DFT results

Q: What does TPSS give for ordered Sn₀.₅Ge₀.₅N (space group I4̄2d) (remark: doubtful: it includes the strain energy of another functional's geometry)?
A: The heat of formation is 0.32 eV atom⁻¹.

Task: estimate the PET-MAD-S 1.6 (machine-learned potential) result for PbHg₂ZnSe₄ (space group Pm).
Answer: G_VRH 12.23 GPa, polycrystalline Young's modulus (Hill) 32.94 GPa, Voigt-Reuss-Hill Poisson ratio ν_VRH 0.346, v_L (polycrystal) 2.697 km/s, aggregate shear-wave velocity V_S 1.308 km/s and Debye temperature Θ_D from the average sound velocity 142.9 K

Task: estimate the HSE result for Zr4V2CN5 (space group P3m1) (remark: doubtful: it includes the strain energy of another functional's geometry).
Answer: heat of formation -1.23 eV atom⁻¹

Task: estimate the PET-MAD-S 1.6 (machine-learned potential) result for Y₂ScAlN₄ (space group Pmmm).
Answer: heat of formation -1.64 eV atom⁻¹